When rhombohedral Bi1 Ca2 Ir1 O6 [No. 148] is calculated with DFT-r2SCAN, the main component V_zz of the EFG tensor at Bi is -0.66 ×10²¹ V/m².
When orthorhombic Au1 Hf1 Zn3 [No. 62] is calculated with DFT-r2SCAN, the main component V_zz of the EFG tensor at Au is 22.1 ×10²¹ V/m² and the η_Q(Au) is 0.68.